Computed values

At the r2SCAN+rVV10 level, the reaction Cu(acac)2 → Cu(acac)* + acac* (dissociative adsorption) on uncovered Ir(111) surface (1.02 nm² cell) (remark: crowded by its periodic images; the saddle covers only a later part of the step) shows a transition-state interatomic distance of the Cu–O bond broken in the reaction, smaller of two values of 2.31 angstrom, a R(Cu-O) in the transition-state geometry, longer of the two bonds broken of 3.58 angstrom and a lower bound on the magnitude of the imaginary frequency at the transition state of 73 cm^-1.